* Sr4SiGeO8 (F222, #22): AM05 atomic volume 15.6 Å³/atom
* Pd3Pt5 (R-3m, #166): PBEsol heat of formation -0.03 eV per atom